Simulation summary

Bi2CdO6Pb [R3], H_O center (site 1 of 2), 1 out of 24 by PBEsol → substitution energy 2.73 eV
N3Sc2Ti2 [P-1], P_N center (next to 3 Sc and 3 Ti), 1 out of 15 by LDA (remark: doubtful: it includes the strain energy of another functional's geometry) → substitution energy 3.81 eV
Ca3Zn4 [C2/m], In_Zn center (8-fold site), 1 out of 20 by HSE06 → substitution energy -0.54 eV
Al2GaInP4 [Amm2], Pb_In center, 1 out of 4 by r²SCAN+rVV10 → substitution energy 2.00 eV
Al2CoCu3Hf2 [P3m1], Ni_Cu center (next to 3 Al, 3 Co, 1 Cu and 4 Hf), 1 out of 12 by SOGGA11 → substitution energy -0.75 eV
NaFeH3 [P63/mmc], Li substituting for Fe, 1 in 6 by MS-B86bl (remark: doubtful: it includes the strain energy of another functional's geometry) → substitution energy -2.34 eV
Au2Cu3 [P4/m], Ni_Au center, 1 out of 12 by PBEsol → substitution energy 0.22 eV
TaW3Se6Te2 [P3m1], Cl substituting for Se (site 6 of 6), 1 in 18 by MACE-MPA-0 (machine-learned potential) (remark: doubtful: it includes the strain energy of another functional's geometry) → substitution energy 0.43 eV
MgY3Zn4 [R-3m], In_Mg center, 1 out of 4 by HSE06 (remark: doubtful: it includes the strain energy of another functional's geometry) → substitution energy -0.19 eV
La3P2Rh9 [P-3m1], S_P center, 1 out of 4 by HSE06 → substitution energy 0.89 eV
Bi4Cu3La3 [I-43d], Se_Bi center, 1 out of 16 by SevenNet-0+D3(BJ) (machine-learned potential) → substitution energy -0.94 eV
CoPtGe2 [P21/m], Au substituting for Co, 1 in 8 by r2SCAN → substitution energy 1.07 eV
CsKSb3 [Fmmm], Rb substituting for K, 1 in 6 by PBEsol → substitution energy -0.02 eV
Cd2O5Zn3 [R-3m], In_Cd center, 1 out of 8 by PBEsol → substitution energy -0.42 eV
Ga3O14SbSi2Sr3 [P321], In_Ga center, 1 out of 6 by r²SCAN+rVV10 → substitution energy 1.22 eV
MoPt3Ru3Ta [P-6m2], Cu_Pt center, 1 out of 9 by r2SCAN → substitution energy 0.95 eV
HfS2Se2Ta [Cm], As_Se center (next to 3 Ta), 1 out of 12 by optPBE-vdW (remark: doubtful: it includes the strain energy of another functional's geometry) → substitution energy 1.09 eV
Hf2S10TiV2 [P-3m1], Bi_V center, 1 out of 6 by rVV10 → substitution energy 1.94 eV
AgAs2In3Te2 [P-4m2], Ga_In center (next to 2 As and 2 Te), 1 out of 12 by SCAN+rVV10 (remark: doubtful: it includes the strain energy of another functional's geometry) → substitution energy 0.11 eV
L12 Ir3Nb, Hf_Ir center, 1 out of 24 by r2SCAN (remark: doubtful) → substitution energy 0.60 eV
PuGa3 [P63/mmc], Pb substituting for Ga, 1 in 18 by r2SCAN (remark: not the ground state; doubtful: it includes the strain energy of another functional's geometry) → substitution energy 0.52 eV
Sc4SiAsS2 [P2/m], Zn substituting for Si, 1 in 4 by r2SCAN → substitution energy 1.49 eV
Sc2H2ClBr3 [P3m1], Te substituting for Br (site 3 of 3), 1 in 12 by r²SCAN+D3(BJ) → substitution energy 2.90 eV
CV2 [P-3m1], Sb_V center, 1 out of 18 by r2SCAN → substitution energy 3.57 eV